Simulation summary

NbWMoCu in F-43m, no. 216, Cu-site Co, 1/8 substitution / r2SCAN meta-GGA / a-axis length 6.280 Å / mean dopant-site bond length (CN = 8) 2.690 Å / volume change per atom -0.189 %